Simulation summary

When Na3Ce2MnSe6 [C2/m] is calculated with r2SCAN+rVV10, the nearest neighbours (Mn–Se) is 2.79 Å, the nearest neighbours (Ce–Se) is 2.89 Å and the nearest neighbours (Na–Se) is 2.98 Å.
We ran DFT-r2SCAN on Pd9PtAg2 [P4/mmm] and found that its calculated band gap is 0.00 eV.
When Zr4NiGe [P4/mcc] is calculated with DFT-r2SCAN, the magnetisation is 0.029 T and the spin polarisation at Fermi level is -12 %.
In experiments on SrAl4O7 (C2/c), the refractive index is 1.614 (at 589 nm, least principal value). When SrAl4O7 [Pmn21] is calculated with r2SCAN shifted to the HSE06 gap, the refractive index at long wavelengths is 1.61, the electronic permittivity is 2.58, the refractive index at 589 nm is 1.62, the birefringence at long wavelengths is 0.006, the birefringence at 589 nm is 0.006 and the Abbe number is 60.